Simulation summary

## InGaZnO$_{4}$ in a low-density amorphous state at 5.53 g/cm³, Zn atom (bonded to 5 O; 3.59 Å from the defect) at interstitial H (charge -1; as a hydroxyl; nearest metals In at 2.5 Å, Ga at 2.5 Å, Ga at 2.6 Å, Zn at 2.6 Å and In at 3.1 Å)
HSE06 on r2SCAN geometries results
remark: such values missed their lab check; a learned potential made the glass; metals trap two of the electrons, and in HSE06 such forms are almost never as stable as charge +1; includes a lasting rearrangement of the glass
quadrupole coupling C_Q of ⁶⁷Zn: -24.7 MHz

## amorphous In-Zn oxide (In:Zn = 1:3), Zn atom (bonded to 4 O at 2.01 to 2.18 Å), defect-free, quenched sample 3
HSE06 on r2SCAN geometries results
remark: such values missed their lab check; a learned potential made the glass
quadrupole coupling C_Q of ⁶⁷Zn: 49.2 MHz